With LAK on r²SCAN geometries, we obtain for β-Ga2O3 (space group C2/m) doped with 3.2×10²¹ cm⁻³ Ce (8.33% substitution on the Ga sublattice) (ordered neutral dopants, site CN = 6 (O neighbors), undoped-host lattice (r2SCAN), w/o SOC) (remark: not checked against measurements; dopant states pin the Fermi level, so the carrier count is an estimate; the valence band edge is ill-defined) a mean energy of the second-lowest majority-spin Ce f level in the conduction band (above the valence band edge) of 5.82 eV, a bottom of the second-lowest majority-spin Ce f level in the conduction band (above the valence band edge) of 5.22 eV, a top of the second-lowest majority-spin Ce f level in the conduction band (above the valence band edge) of 6.31 eV, a filling of the second-lowest majority-spin Ce f level in the conduction band of 0.0 % and a share on Ce of the second-lowest majority-spin Ce f level in the conduction band of 90 %.